- CoIrNi₂Si₈ (#166): DFT-PBEsol volume 13.4 Å³/atom
- titanium(III) oxybromide (TiOBr) (#59): PBE+D3(BJ) density of states within about 0.2 eV of the Fermi level 0.527 states/eV per atom
- AlB₃N₂P₂(010) slab (#8), thickness t = 7.6 Å: DFT (LDA) calculated band gap 0.75 eV
- Ti3GeO8 (Imm2): DFT-PBE (remark: doubtful: it includes the strain energy of another functional's geometry) energy of mixing from TiO2 and GeO2 in the I4/mmm structure -2.951 meV/atom